Au3Sn2Bi (P21/m) / DFT (PBEsol) / K_0 83 GPa
monoclinic La1 Na2 S2 Sb1 Te2 (P2/m) / r2SCAN meta-GGA / Voigt–Reuss–Hill shear modulus 20.97 GPa / aggregate Young's modulus Y (VRH) 52.04 GPa / ν_H 0.241 / aggregate compressional wave velocity V_P 3.725 km s⁻¹ / transverse elastic wave velocity in the polycrystal 2.176 km s⁻¹ / Debye temperature derived from elastic moduli 233.0 K
orthorhombic Ga2 Mg1 Pt1 Sr1 (Imm2), (100) surface, 6.5 Å film / HSE03 / density of states N(E) averaged over approximately E_F ± 0.2 eV 0.530 states/eV per atom
trigonal Au1 Hf3 Sb2 Zr3 (P31m), Bi_Sb center, 1 in 6 / HSE06 hybrid DFT / substitution energy 1.00 eV
triclinic ordered Sn0.5Ge0.5 (P-1), V_Ge⁰ center (site 2 of 3), 24-atom cell / HSE06 hybrid DFT / density of states N(E) averaged over approximately E_F ± 0.4 eV 0.150 states/eV per atom
tetragonal Ga1 In1 La1 Y1 (P4mm), (110) surface, 5.2 Å film / DFT (PBEsol) / density of states N(E) averaged over approximately E_F ± 0.2 eV 0.869 states/eV per atom
Ru3IrCu2Al6 (P4mm), neutral Ru-on-Al antisite (site 4 of 6), 48-atom cell / SG4 / density of states N(E) averaged over approximately E_F ± 0.4 eV 0.502 states/eV per atom
tetragonal Co14 Ir1 Pt1 (P4/mmm), V_Co⁰ center (site 2 of 5), 32-atom cell / r2SCAN meta-GGA / density of states N(E) averaged over approximately E_F ± 0.4 eV 0.832 states/eV per atom / near-E_F spin polarization -65.77 % / M_tot per cell 52.83 μB / maximum site-projected spin moment 1.983 μB
monoclinic Li3 O4 Ru1 (P2/c), F_O center (next to 5 Li and 1 Ru), 1 in 16 / HSE06 hybrid DFT / cell parameter a 5.108 Å / length of lattice vector b 5.828 Å / lattice constant c 5.095 Å / average distance from the dopant site to its 6 nearest neighbors 2.110 Å / per-atom volume change ΔV/V_0 0.250 %
trigonal C1 Hf1 Te1 Zr1 (P-3m1) / MACE-MPA-0 (machine-learned potential) / E_f -0.93 eV per atom
tetragonal Bi1 Sc3 Te2 (I4/mmm), (100) surface, 8.3 Å film / DFT (PBEsol) / density of states N(E) averaged over approximately E_F ± 0.2 eV 0.742 states/eV per atom
TiRhCu2 (I4/mmm), (100) surface, 5.3 Å film / DFT (PBEsol) / vacuum work function 4.56 eV
CaCu2O3 (Pmmn), Si substituting for O (3-fold site), 1 in 24 / r2SCAN meta-GGA / density of states N(E) averaged over approximately E_F ± 0.4 eV 0.259 states/eV per atom
rhombohedral S4 Se2 Sn3 (R3), 2D sheet, 2 layers / MS-PBEl / m_e* 0.37 m_0
Al2 Nb1 Rh1, thin film exposing the (110) face, about 8 Å thick (on the ordered crystal's own axes) / DFT (PBEsol) / computed bandgap energy 0.00 eV
cubic As2 Sr4 Te1 (Fd-3m), Ba_Sr center, 12.5% Ba / HSE06 hybrid DFT / cell parameter a 13.34 Å / average distance from the dopant site to its 4 nearest neighbors 3.278 Å / per-atom volume change ΔV/V_0 1.892 %